Simulation summary

When the (10-10) face of Cd2 Yb1 in P6$_{3}$/mmc (5.1 Å slab) is calculated with DFT-PBEsol, the surface energy per unit area is 0.9 J/m².
We ran DFT-PBEsol on the (100) face of La1 N1 Rh1 Si1 in P4/nmm (5.9 Å slab) and found that its surface energy per unit area is 1.8 J/m².